First-principles data

[MACE-MPA-0 (machine-learned potential)] silver manganese oxide AgMnO2 [Cmcm, no. 63]: bulk modulus = 100 GPa
[PBE+D3(BJ)] ordered InTe0.5Se0.25S0.25 [P3m1, no. 156]: mean distance to the nearest neighbour = 2.727 Å, lattice constant a = 4.145 Å, lattice constant c = 16.99 Å, mean distance from the In site to its 4 nearest neighbours = 2.748 Å
[EAM (force field)] intermetallic TiTa6 [R-3, no. 148]: bulk modulus = 173 GPa
[r²SCAN] lacunar spinel Mo4AlS8 [F-43m, no. 216]: density of states within about 0.4 eV of the Fermi level = 0.439 states/eV per atom, spin polarisation near the Fermi level = -29.12 %, largest spin moment on one atom = 0.225 μB
[rev-vdW-DF2] silver(I) selenide [Cmce, no. 64] (remark: doubtful: it includes the strain energy of another functional's geometry): formation energy = 0.0 eV/atom; vs measured: Ag2Se (α, P212121): formation enthalpy = -38.7 kJ/mol (298 K, from 1045-1166 K vapour pressures, torsion Knudsen)
[PET-OMat-S (machine-learned potential)] zirconium niobium molybdenum nitride ZrNb2MoN4 [Cm, no. 8], +3% biaxial strain in the (100) plane, other dimensions held: energy relative to the unstrained cell = 33.21 meV/atom, mean in-plane stress, positive in tension = 14.59 GPa
[PET-OMat-S (machine-learned potential)] indium bismuth sulfide InBiS2 [P-6m2, no. 187], at 3 GPa: volume = 27 Å³/atom
[AM05] GeSi8C3 [Cm, no. 8]: density of states within about 0.4 eV of the Fermi level = 0.120 states/eV per atom
[r²SCAN] ferroelectric LN, -3% uniaxial strain along [1-100]: mean transverse strain = 0.717 %
[PBE+U] bismuth manganese cobalt oxide BiMn5Co2O12 [C2/m, no. 12]: volume = 11 Å³/atom
[GFN1-xTB (tight binding)] AlB5P6 [Cm, no. 8]: mean electron effective mass = 0.47 m_e
[r²SCAN] LiAu2 [P6/mmm] (remark: without LO-TO splitting): highest zone-center phonon frequency = 186 cm-1